CsPbClI2 [Pmmm], under an applied pressure of 3 GPa; DFT-HSE06; calculated band gap: 2.85 eV
Ge4SSe2Te [Pm], ε_biax = +1% in the (001) plane; rev-vdW-DF2; mean electron mass: 0.23 electron masses